rev-vdW-DF2 with HSE06 band edges run on zinc-blende gallium antimonide (#216), Hᵢ defect, each chemical potential set to the energy per atom of the pure element (remark: an unsure finite-size correction; not checked against measurements) finished: formation energy (EF = Eg/2) = 1.24 eV, preferred defect charge q with the electron chemical potential at mid-gap = -1 e
r²SCAN+rVV10 with HSE06 band edges run on molybdenite (molybdenum disulfide) (#194), C_S defect, each chemical potential set to the energy per atom of the pure element (remark: not checked against measurements) finished: formation energy (EF = Eg/2) = 3.87 eV, preferred defect charge q with the electron chemical potential at mid-gap = -1 e
DFT-HSE06 run on monoclinic gallium oxide, Cd_Ga defect, 4i site, CN = 6 (O), d_avg = 2.00 Å, each μ equal to that of the pure element (remark: not checked against measurements) finished: formation energy (EF = Eg/2) = 3.85 eV, preferred defect charge q with the electron chemical potential at mid-gap = -1 e, ΔEf(q = 0) with the Fermi energy at the VBM = 5.00 eV, ΔEf(q = -1) with the Fermi energy at the VBM = 5.96 eV
DFT-HSE06 run on cubic cadmium sulfide (#216), Li_Cd defect, each chemical potential set to the energy per atom of the pure element (remark: not checked against measurements) finished: formation energy (EF = Eg/2) = -0.07 eV, preferred defect charge q with the electron chemical potential at mid-gap = -1 e, ΔEf(q = +1) with the Fermi energy at the VBM = 0.14 eV, ΔEf(q = -1) with the Fermi energy at the VBM = 0.98 eV
rev-vdW-DF2 with HSE06 band edges run on GaAl₇N₈ (#8), S_N defect, at the 4b lattice site of an ordered alloy, with 4 aluminum neighbours averaging 1.89 Å from the site, atoms exchanged with the pure elemental phases (remark: a lower state may be missing; not converged with the cell's size; not checked against measurements) finished: formation energy (EF = Eg/2) = 2.26 eV, preferred defect charge q with the electron chemical potential at mid-gap = 1 e
rev-vdW-DF2 with HSE06 band edges run on cubic BAs (F-43m), interstitial O, with the pure elements as reservoirs (remark: a lower state may be missing; not checked against measurements) finished: formation energy (EF = Eg/2) = -0.27 eV, preferred defect charge q with the electron chemical potential at mid-gap = 0.00 e
r²SCAN with HSE06 band edges run on HfZrO₄ (HZO) (#65), C_O defect, Wyckoff 4g, CN = 1 (Hf) + 2 (Zr), ⟨d⟩ = 2.10 Å, μ = μ(pure element) for each species (remark: not checked against measurements) finished: formation energy (EF = Eg/2) = 8.84 eV, preferred defect charge q with the electron chemical potential at mid-gap = 3 e
DFT-HSE06 run on zinc-blende GeSi, Ni_Ge defect, each chemical potential set to the energy per atom of the pure element (remark: a hybrid suits this metal reservoir poorly; not checked against measurements) finished: formation energy (EF = Eg/2) = 1.66 eV, preferred defect charge q with the electron chemical potential at mid-gap = -1 e, ΔEf(q = 0) with the Fermi energy at the VBM = 1.80 eV, ΔEf(q = -1) with the Fermi energy at the VBM = 2.21 eV, ΔEf(q = -2) with the Fermi energy at the VBM = 3.07 eV
rev-vdW-DF2 with HSE06 band edges run on ZrSiO4 (I41/amd), As on Zr's site, with the pure elements as reservoirs (remark: not checked against measurements) finished: formation energy (EF = Eg/2) = 8.75 eV, preferred defect charge q with the electron chemical potential at mid-gap = -1 e
DFT-HSE06 run on ZnInGaO₄ (indium gallium zinc oxide) (#160), B_In defect, each chemical potential set to the energy per atom of the pure element (remark: not checked against measurements) finished: formation energy (EF = Eg/2) = 0.40 eV, preferred defect charge q with the electron chemical potential at mid-gap = 0.00 e, ΔEf(q = +2) with the Fermi energy at the VBM = -1.25 eV, ΔEf(q = 0) with the Fermi energy at the VBM = 0.40 eV
DFT-HSE06 run on C (Fd-3m), Se on C's site, with the pure elements as reservoirs (remark: not checked against measurements) finished: formation energy (EF = Eg/2) = 13.08 eV, preferred defect charge q with the electron chemical potential at mid-gap = 2 e, ΔEf(q = +2) with the Fermi energy at the VBM = 7.78 eV, ΔEf(q = +1) with the Fermi energy at the VBM = 10.66 eV, ΔEf(q = 0) with the Fermi energy at the VBM = 14.53 eV, ΔEf(q = -1) with the Fermi energy at the VBM = 19.66 eV
rev-vdW-DF2 with HSE06 band edges run on 4H-silicon carbide, Moᵢ defect, each chemical potential set to the energy per atom of the pure element (remark: a lower state may be missing; not checked against measurements) finished: formation energy (EF = Eg/2) = 8.24 eV, preferred defect charge q with the electron chemical potential at mid-gap = 1 e
r²SCAN+rVV10 with HSE06 band edges run on zinc-blende InP (F-43m), Se on P's site, with the pure elements as reservoirs (remark: not checked against measurements) finished: formation energy (EF = Eg/2) = -0.69 eV, preferred defect charge q with the electron chemical potential at mid-gap = 1 e
r²SCAN with HSE06 band edges run on rutile tin dioxide, In_Sn defect, each chemical potential set to the energy per atom of the pure element (remark: not checked against measurements) finished: formation energy (EF = Eg/2) = 1.97 eV, preferred defect charge q with the electron chemical potential at mid-gap = -1 e
DFT-HSE06 run on CuAu-ordered GaAlAs2 (P-4m2), interstitial Au, an ordered alloy, with the pure elements as reservoirs (remark: a lower state may be missing; not checked against measurements) finished: formation energy (EF = Eg/2) = 2.39 eV, preferred defect charge q with the electron chemical potential at mid-gap = 1 e, ΔEf(q = +1) with the Fermi energy at the VBM = 1.46 eV, ΔEf(q = -1) with the Fermi energy at the VBM = 4.06 eV
r²SCAN with HSE06 band edges run on monoclinic zirconia, Ba_Zr defect, each chemical potential set to the energy per atom of the pure element (remark: not converged with the cell's size; not checked against measurements) finished: formation energy (EF = Eg/2) = 6.62 eV, preferred defect charge q with the electron chemical potential at mid-gap = -2 e
r²SCAN with HSE06 band edges run on ScAl7N8 (Cm), Sn on Sc's site, an ordered alloy, with the pure elements as reservoirs (remark: not checked against measurements) finished: formation energy (EF = Eg/2) = 3.78 eV, preferred defect charge q with the electron chemical potential at mid-gap = 1 e
rev-vdW-DF2 with HSE06 band edges run on B-tantalum pentoxide, Ga_Ta defect, each chemical potential set to the energy per atom of the pure element (remark: not checked against measurements) finished: formation energy (EF = Eg/2) = 5.58 eV, preferred defect charge q with the electron chemical potential at mid-gap = -2 e
rev-vdW-DF2 with HSE06 band edges run on anatase (titanium dioxide), Coᵢ defect, each chemical potential set to the energy per atom of the pure element (remark: a lower state may be missing; not checked against measurements) finished: formation energy (EF = Eg/2) = -1.17 eV, preferred defect charge q with the electron chemical potential at mid-gap = 3 e
DFT-HSE06 run on ferroelectric lithium niobate (#161), Zr_Nb defect, each chemical potential set to the energy per atom of the pure element (remark: a hybrid suits this metal reservoir poorly; not checked against measurements) finished: formation energy (EF = Eg/2) = -0.69 eV, preferred defect charge q with the electron chemical potential at mid-gap = -1 e, ΔEf(q = +3) with the Fermi energy at the VBM = -3.07 eV, ΔEf(q = -1) with the Fermi energy at the VBM = 1.93 eV
r²SCAN with HSE06 band edges run on diamond-cubic germanium (#227), Oᵢ defect, each chemical potential set to the energy per atom of the pure element (remark: an unsure finite-size correction; a lower state may be missing; not checked against measurements) finished: formation energy (EF = Eg/2) = -1.28 eV, preferred defect charge q with the electron chemical potential at mid-gap = 0.00 e
DFT-HSE06 run on diamond cubic silicon, Sb_Si defect, each chemical potential set to the energy per atom of the pure element (remark: not checked against measurements) finished: formation energy (EF = Eg/2) = 0.64 eV, preferred defect charge q with the electron chemical potential at mid-gap = 1 e, ΔEf(q = +1) with the Fermi energy at the VBM = 0.07 eV
r²SCAN with HSE06 band edges run on zinc-blende BP (F-43m), O on P's site, with the pure elements as reservoirs (remark: not checked against measurements) finished: formation energy (EF = Eg/2) = 1.18 eV, preferred defect charge q with the electron chemical potential at mid-gap = 0.00 e
rev-vdW-DF2 with HSE06 band edges run on B3 aluminum arsenide, vanadium atom occupying an Al lattice site, each chemical potential set to the energy per atom of the pure element (remark: not checked against measurements) finished: formation energy (EF = Eg/2) = 1.74 eV, preferred defect charge q with the electron chemical potential at mid-gap = 0.00 e